According to transition-state theory on optB88-vdW//r2SCAN+rVV10, isopropoxodimethylaluminium adsorbed on a full inhibitor layer of bis(dimethylamino)dimethylsilane (bound by SiMe2(NMe2)2 → SiC6H17N2* + ½ H2; 1.9 per nm²), less one molecule per cell, on bare Ru(0001) (1.57 nm² cell, gas at 10 Pa) (remark: not checked against measurements; with estimated vibrations) has a log10 of the equilibrium fractional coverage of the molecular (non-dissociated) precursor state at 250 °C, ignoring its reactions of 0.0.

According to transition-state theory on ωB97M-V//r2SCAN+rVV10, H2 adsorbed on a full inhibitor layer of CF3COOH (bound by CF3COOH + OH* → C2O2F3* + H2O; 0.7 per nm²) on methylated amorphous SiO<sub>2</sub> with 2.8 Si-CH<sub>3</sub>/nm² and 1.4 OH/nm² (model of SiOCH) (1.45 nm² cell, gas at 10 Pa) (remark: r2SCAN+rVV10 missed its lab check on layers' densities and losses; one patch of a glass that a learned potential made; the slab may have a lower form) has a log10 of the equilibrium fractional coverage of the molecular (non-dissociated) precursor state at 250 °C, ignoring its reactions of -6.7.

At the transition-state theory on optB88-vdW//r2SCAN+rVV10 level, Mo(CO)6 adsorbed on β-Si<sub>3</sub>N<sub>4</sub>(0001) slab carrying 6.0 OH and 6.0 NH surface groups per nm² (1.50 nm² cell, gas at 10 Pa) (remark: not checked against measurements; the slab has a lower form) shows a log10 of the equilibrium fractional coverage of the molecular (non-dissociated) precursor state at 250 °C, ignoring its reactions of -7.3.

At the transition-state theory on rev-vdW-DF2//r2SCAN+rVV10 level, Mo(C6H6)2 adsorbed on a full inhibitor layer of acetic acid (bound by AcOH → C2H3O2* + ½ H2; 7.4 per nm²) on clean tungsten (110) surface (1.48 nm² cell, gas at 10 Pa) (remark: not checked against measurements; a structure isn't fully relaxed; with estimated vibrations) shows a log10 of the equilibrium fractional coverage of the molecular (non-dissociated) precursor state at 250 °C, ignoring its reactions of -9.9.